Q: What does r2SCAN meta-GGA give for YMn2Pd8 [No. 12]?
A: The nearest neighbours (Mn–Pd) is 2.67 Å, the nearest neighbours (Pd–Pd) is 2.72 Å and the nearest neighbours (Y–Pd) is 2.80 Å.

Q: What does r²SCAN+rVV10 give for AsS5F [No. 1]?
A: The field gradient Vzz (As) is 27.4 ×10²¹ V/m², the field gradient's asymmetry (As) is 0.85, the quadrupole coupling size (As) is 206 MHz, the highest NQR line (As) is 115 MHz, the field gradient Vzz (F) is 18.1 ×10²¹ V/m² and the field gradient's asymmetry (F) is 0.02.

Q: What does r2SCAN meta-GGA give for Ni2Pd [No. 71]?
A: The density is 10.2 g/cm³.

Q: What does r²SCAN+U give for RbMnGaF6 [No. 149]?
A: The hole mass (in the ab plane) is 29 m_e.

Q: What does r2SCAN meta-GGA give for Pt12ZnIn3 [No. 123]?
A: The plasma frequency is 4.68 eV, the rms Fermi velocity is 4.08 ×10⁵ m/s, the resistivity times mean free path is 10.2 ×10⁻¹⁶ Ω m², the lowest plasma frequency is 4.18 eV, the highest plasma frequency is 4.91 eV and the resistivity times mean free path along best axis is 9.34 ×10⁻¹⁶ Ω m².

Task: estimate the r2SCAN meta-GGA result for HoIrGe2 [No. 71].
Answer: plasma frequency 3.31 eV, rms Fermi velocity 5.36 ×10⁵ m/s, resistivity times mean free path 25.7 ×10⁻¹⁶ Ω m², lowest plasma frequency 2.36 eV, highest plasma frequency 4.61 eV and resistivity times mean free path along best axis 13.4 ×10⁻¹⁶ Ω m²

Task: estimate the r2SCAN meta-GGA result for ScIrSb [No. 62].
Answer: volume 19 Å³/atom

Task: estimate the r2SCAN meta-GGA result for Zr2Pd4Al3 [No. 12].
Answer: resistivity times mean free path along worst axis 22.8 ×10⁻¹⁶ Ω m²

Task: estimate the r2SCAN meta-GGA result for Tl5Pu3O12 [No. 189].
Answer: site moments (Pu) 1.66 μB

Task: estimate the r2SCAN meta-GGA result for Ho2HgO4 [No. 12].
Answer: elastic constant (C11) 226 GPa, elastic constant (C12) 108 GPa, elastic constant (C13) 92.9 GPa, elastic constant (C22) 197 GPa, elastic constant (C23) 77.1 GPa and elastic constant (C33) 220 GPa

Task: estimate the r2SCAN meta-GGA result for SrMg2MoN4 [Pmn21].
Answer: electron density of states mass 6.4 m_e, effective density of conduction states at 300 K 4e+20 per cm³, distance to the next conduction band 0.00 eV, hole mass 2.3 m_e, hole density of states mass 4.8 m_e and effective density of valence states at 300 K 2.7e+20 per cm³

Task: estimate the r2SCAN meta-GGA result for Sc4AsP2Se [P2/m].
Answer: mean interband ε2 from 800 to 2500 nm 3.5